PBEsol + non-self-consistent spin-orbit coupling on rescaled r2SCAN geometries gives an isolated 1.13 nm thick (112) slab of niobium arsenide in I41md, no. 109 (10 atomic layers thick, different top and bottom surfaces, ordered adsorption of H (3.2 atoms/nm²) on the Nb-terminated top only, conduction along [11-1] at 300 K) (remark: not checked against measurements; functionals differ widely on its moments) a width-normalized ballistic conductance of 2.73 G₀/nm, a conductance per unit cross-section in the ballistic limit of 0.188 ×10¹⁵ S/m², a ballistic conductance per area normalized to the bulk value of 6.57 and a σ/σ_bulk (same constant τ) of 3.70. RPBE on rescaled r2SCAN geometries gives an isolated 0.21 nm thick (01-12) slab of Al3Pt2 in P-3m1, no. 164 (conduction along [2-1-10] at 300 K, 3 atomic planes thick) (remark: not checked against measurements) a width-normalized ballistic conductance of 3.66 G₀/nm, a conductance per unit cross-section in the ballistic limit of 1.32 ×10¹⁵ S/m², a ballistic conductance per area normalized to the bulk value of 2.79 and a σ/σ_bulk (same constant τ) of 3.25. RPBE on rescaled r2SCAN geometries predicts that an isolated 0.4 nm thick (010) slab of Ru2Si in Pnma, no. 62 (conduction along [100] at 300 K, 2 atomic planes thick) (remark: not checked against measurements; very sensitive to the Fermi level) has a width-normalized ballistic conductance of 2.42 G₀/nm, a conductance per unit cross-section in the ballistic limit of 0.463 ×10¹⁵ S/m², a ballistic conductance per area normalized to the bulk value of 0.925 and a σ/σ_bulk (same constant τ) of 1.00. r2SCAN meta-GGA predicts that an isolated 0.66 nm thick (101) slab of Al3Ru2 in I4/mmm, no. 139 (11-layer slab, Al-terminated on both sides, outermost Al–Al interlayer spacing 0.58 Å before relaxation, transport along [010] at 300 K) (remark: not checked against measurements) has a ballistic conductance per unit width at E − EF = -0.2 eV of 5.18 G₀/nm, a ballistic conductance per unit width at E − EF = -0.1 eV of 4.83 G₀/nm, a ballistic conductance per unit width at E − EF = +0.1 eV of 4.41 G₀/nm and a ballistic conductance per unit width at E − EF = +0.2 eV of 4.18 G₀/nm. r2SCAN meta-GGA gives an isolated 1.75 nm thick (110) slab of hafnium nitride in Fm-3m, no. 225 (conduction along [1-10] at 300 K, 11 atomic planes thick) (remark: not checked against measurements; magnetic here, unlike the bulk, perhaps spuriously) a width-normalized ballistic conductance of 18.8 G₀/nm, a conductance per unit cross-section in the ballistic limit of 0.831 ×10¹⁵ S/m², a ballistic conductance per area normalized to the bulk value of 0.719, a σ/σ_bulk (same constant τ) of 0.514 and a ratio of majority-spin to total ballistic conductance of 52 %. PBEsol on rescaled r2SCAN geometries gives an isolated 1.3 nm thick (110) slab of scandium trialuminide in Pm-3m, no. 221 (9-atomic-layer slab, Al termination on both surfaces, ordered H overlayer adsorbed on the upper one at a coverage of 4.2 atoms/nm², 300 K, current ∥ [1-10]) (remark: not checked against measurements) a ballistic conductance per unit width at E − EF = -0.2 eV of 7.95 G₀/nm, a ballistic conductance per unit width at E − EF = -0.1 eV of 8.02 G₀/nm, a ballistic conductance per unit width at E − EF = +0.1 eV of 7.34 G₀/nm and a ballistic conductance per unit width at E − EF = +0.2 eV of 7.45 G₀/nm. PBEsol + non-self-consistent spin-orbit coupling on rescaled r2SCAN geometries gives an isolated 1.13 nm thick (11-20) slab of molybdenum phosphide in P-6m2, no. 187 (7-atomic-layer slab, ordered Cl adsorption on the top side at a coverage of 5.6 × 10¹⁴ atoms/cm², conduction along [1-100] at 300 K) (remark: not checked against measurements; functionals differ widely on its moments; the adsorbed atoms are so close that they probably repel and overlap; run without spin, though it may be magnetic) a width-normalized ballistic conductance of 4.72 G₀/nm, a conductance per unit cross-section in the ballistic limit of 0.325 ×10¹⁵ S/m², a ballistic conductance per area normalized to the bulk value of 0.525, a σ/σ_bulk (same constant τ) of 0.173 and a ballistic conductance relative to the clean film along the same crystal direction of 1.38. RPBE on rescaled r2SCAN geometries gives an isolated 0.64 nm thick (110) slab of purple plague in Fm-3m, no. 225 (conduction along [1-10] at 300 K, 3 atomic planes thick) (remark: not checked against measurements) a width-normalized ballistic conductance of 5.99 G₀/nm, a conductance per unit cross-section in the ballistic limit of 0.718 ×10¹⁵ S/m², a ballistic conductance per area normalized to the bulk value of 1.03 and a σ/σ_bulk (same constant τ) of 0.814. RPBE on rescaled r2SCAN geometries gives a free-standing 0.64 nm thick (111) film of Nb3Al in Pm-3n (9 atomic layers, both faces Al-terminated, 300 K, current along [1-21]) (remark: not checked against measurements) a ballistic conductance per unit width at E − EF = -0.2 eV of 3.65 G₀/nm, a ballistic conductance per unit width at E − EF = -0.1 eV of 3.32 G₀/nm, a ballistic conductance per unit width at E − EF = +0.1 eV of 2.43 G₀/nm and a ballistic conductance per unit width at E − EF = +0.2 eV of 2.34 G₀/nm. r2SCAN on rescaled PBEsol geometries gives a free-standing 1.19 nm thick (0001) film of Co in P63/mmc (6 atomic layers, with 9.6 Cl atoms/nm² adsorbed in an ordered layer on the top face, 300 K, current along [1-100]) (remark: not checked against measurements; the adsorbed atoms are so close that they probably repel and overlap) a ballistic conductance per unit width at E − EF = -0.2 eV of 14.5 G₀/nm, a ballistic conductance per unit width at E − EF = -0.1 eV of 14.5 G₀/nm, a ballistic conductance per unit width at E − EF = +0.1 eV of 16.0 G₀/nm and a ballistic conductance per unit width at E − EF = +0.2 eV of 16.2 G₀/nm. RPBE on rescaled r2SCAN geometries gives a free-standing 0.21 nm thick (100) film of Mo2N in I41/amd (1 atomic layer, 300 K, current along [010]) (remark: not checked against measurements) a width-normalized ballistic conductance of 4.00 G₀/nm, a conductance per unit cross-section in the ballistic limit of 1.45 ×10¹⁵ S/m², a ballistic conductance per area normalized to the bulk value of 1.57, a σ/σ_bulk (same constant τ) of 1.70 and a fraction of the ballistic conductance carried by the more conductive spin channel of 50 %. PBEsol on rescaled r2SCAN geometries gives a free-standing 0.68 nm thick (11-20) film of Ru in P63/mmc (5 atomic layers, with 5 N atoms/nm² adsorbed in an ordered layer on the top face, 300 K, current along [1-100]) (remark: not checked against measurements; functionals differ widely on its moments) a width-normalized ballistic conductance of 5.97 G₀/nm, a conductance per unit cross-section in the ballistic limit of 0.687 ×10¹⁵ S/m², a ballistic conductance per area normalized to the bulk value of 0.485, a σ/σ_bulk (same constant τ) of 0.159 and a ballistic conductance relative to the clean film along the same crystal direction of 0.837. PBEsol + non-self-consistent spin-orbit coupling on rescaled r2SCAN geometries predicts that an isolated 1.24 nm thick (10-10) slab of ditantalum nitride in P-3m1, no. 164 (14-layer slab, Ta-terminated on both sides, outermost Ta–Ta interlayer spacing 0.89 Å before relaxation, transport along [0001] at 300 K) (remark: not checked against measurements; functionals differ widely on its moments) has a width-normalized ballistic conductance of 11.0 G₀/nm, a conductance per unit cross-section in the ballistic limit of 0.689 ×10¹⁵ S/m², a ballistic conductance per area normalized to the bulk value of 0.803 and a σ/σ_bulk (same constant τ) of 0.327. RPBE on rescaled r2SCAN geometries predicts that an isolated 1.19 nm thick (110) slab of AlSc in Pm-3m, no. 221 (conduction along [001] at 300 K, 5 atomic planes thick) (remark: not checked against measurements) has a ballistic conductance per unit width at E − EF = -0.2 eV of 5.05 G₀/nm, a ballistic conductance per unit width at E − EF = -0.1 eV of 5.56 G₀/nm, a ballistic conductance per unit width at E − EF = +0.1 eV of 6.89 G₀/nm and a ballistic conductance per unit width at E − EF = +0.2 eV of 7.34 G₀/nm. PBEsol on rescaled r2SCAN geometries gives an isolated 3.1 nm thick (0001) slab of IrAl3 in P63/mmc, no. 194 (24-atomic-layer slab, Al-terminated on both sides, unrelaxed spacing of 1.32 Å to the subsurface Al/Ir layer, T = 300 K, transport along [1-100]) (remark: not checked against measurements) a width-normalized ballistic conductance of 12.5 G₀/nm, a conductance per unit cross-section in the ballistic limit of 0.312 ×10¹⁵ S/m², a ballistic conductance per area normalized to the bulk value of 1.18, a σ/σ_bulk (same constant τ) of 1.23 and a ratio of majority-spin to total ballistic conductance of 58 %. PBEsol + non-self-consistent spin-orbit coupling on rescaled r2SCAN geometries gives an isolated 3.22 nm thick (010) slab of zirconium disilicide in Cmcm, no. 63 (21 atomic layers thick, terminated on each side by Si 2.14 Å above the next Zr plane before relaxation, current in the [001] direction at 300 K) (remark: not checked against measurements) a ballistic conductance per unit width at E − EF = -0.2 eV of 17.4 G₀/nm, a ballistic conductance per unit width at E − EF = -0.1 eV of 17.1 G₀/nm, a ballistic conductance per unit width at E − EF = +0.1 eV of 16.0 G₀/nm and a ballistic conductance per unit width at E − EF = +0.2 eV of 15.3 G₀/nm. PBEsol on rescaled r2SCAN geometries predicts that a free-standing 1.99 nm thick (001) film of Al3Hf in I4/mmm (D022 structure, 9 atomic layers, both faces Al-terminated, 300 K, current along [110]) (remark: not checked against measurements) has a width-normalized ballistic conductance of 10.2 G₀/nm, a conductance per unit cross-section in the ballistic limit of 0.398 ×10¹⁵ S/m², a ballistic conductance per area normalized to the bulk value of 0.861 and a σ/σ_bulk (same constant τ) of 0.617. DFT (PBEsol) predicts that an isolated 1.8 nm thick (111) slab of nickel in Fm-3m, no. 225 (conduction along [10-1] at 300 K, 9 atomic planes thick) (remark: not checked against measurements) has a width-normalized ballistic conductance of 37.3 G₀/nm, a conductance per unit cross-section in the ballistic limit of 1.61 ×10¹⁵ S/m², a ballistic conductance per area normalized to the bulk value of 0.845, a σ/σ_bulk (same constant τ) of 0.812 and a ratio of majority-spin to total ballistic conductance of 32 %. RPBE on rescaled r2SCAN geometries predicts that an isolated 0.41 nm thick (10-11) slab of vanadium disilicide in P6222, no. 180 (9-layer slab, Si-terminated on both sides, outermost Si–Si interlayer spacing 0.60 Å before relaxation, transport along [11-2-3] at 300 K) (remark: not checked against measurements) has a width-normalized ballistic conductance of 1.17 G₀/nm, a conductance per unit cross-section in the ballistic limit of 0.219 ×10¹⁵ S/m², a ballistic conductance per area normalized to the bulk value of 0.489, a σ/σ_bulk (same constant τ) of 0.229 and a ratio of majority-spin to total ballistic conductance of 45 %. PBEsol + non-self-consistent spin-orbit coupling on rescaled r2SCAN geometries gives a free-standing 0.83 nm thick (101) film of IrSi in Pnma (12 atomic layers, both faces Ir-terminated and cut 0.21 Å above the next Si layer, 300 K, current along [010]) (remark: not checked against measurements; functionals differ widely on its moments) a width-normalized ballistic conductance of 7.59 G₀/nm, a conductance per unit cross-section in the ballistic limit of 0.709 ×10¹⁵ S/m², a ballistic conductance per area normalized to the bulk value of 1.04 and a σ/σ_bulk (same constant τ) of 0.627. r2SCAN meta-GGA gives an isolated 0.59 nm thick (001) slab of tantalum arsenide in I41md, no. 109 (asymmetric slab of 4 atomic layers, ordered O adlayer (8.4 atoms/nm²) on the Ta-terminated top surface, 300 K, transport along the lower-conductivity in-plane <100> direction) (remark: not checked against measurements) a ballistic conductance per unit width at E − EF = -0.2 eV of 2.59 G₀/nm, a ballistic conductance per unit width at E − EF = -0.1 eV of 2.43 G₀/nm, a ballistic conductance per unit width at E − EF = +0.1 eV of 2.84 G₀/nm and a ballistic conductance per unit width at E − EF = +0.2 eV of 2.99 G₀/nm. PBEsol on rescaled r2SCAN geometries predicts that an isolated 1.34 nm thick (100) slab of tantalum carbide in Fm-3m, no. 225 (conduction along [011] at 300 K, 6 atomic planes thick) (remark: not checked against measurements) has a ballistic conductance per unit width at E − EF = -0.2 eV of 16.0 G₀/nm, a ballistic conductance per unit width at E − EF = -0.1 eV of 16.6 G₀/nm, a ballistic conductance per unit width at E − EF = +0.1 eV of 17.3 G₀/nm and a ballistic conductance per unit width at E − EF = +0.2 eV of 18.5 G₀/nm. RPBE on rescaled r2SCAN geometries predicts that an isolated 1.82 nm thick (110) slab of titanium disilicide in Cmcm, no. 63 (32-layer slab, Si-terminated on both sides, outermost Si–Si interlayer spacing 0.40 Å before relaxation, transport along [1-10] at 300 K) (remark: not checked against measurements) has a ballistic conductance per unit width at E − EF = -0.2 eV of 3.70 G₀/nm, a ballistic conductance per unit width at E − EF = -0.1 eV of 3.81 G₀/nm, a ballistic conductance per unit width at E − EF = +0.1 eV of 5.47 G₀/nm and a ballistic conductance per unit width at E − EF = +0.2 eV of 5.70 G₀/nm. PBEsol + non-self-consistent spin-orbit coupling on rescaled r2SCAN geometries gives an isolated 0.73 nm thick (100) slab of AlPt in P213, no. 198 (6-atomic-layer slab, both sides Al/Pt-terminated and cleaved 0.92 Å above the next Al/Pt plane, top side covered by an ordered F overlayer (4.2 atoms nm⁻²), at 300 K, current parallel to the more conductive in-plane <100> axis) (remark: not checked against measurements) a ballistic conductance per unit width at E − EF = -0.2 eV of 3.21 G₀/nm, a ballistic conductance per unit width at E − EF = -0.1 eV of 3.05 G₀/nm, a ballistic conductance per unit width at E − EF = +0.1 eV of 3.77 G₀/nm and a ballistic conductance per unit width at E − EF = +0.2 eV of 4.29 G₀/nm.